When half-Heusler CaAuBi is calculated with ab initio molecular dynamics (r2SCAN, at a learned potential's melting point) (remark: with its light atoms made heavier), the average atomic diffusion coefficient in the melt at the calculated melting point (AIMD) is 1.5 10⁻⁵ cm²/s.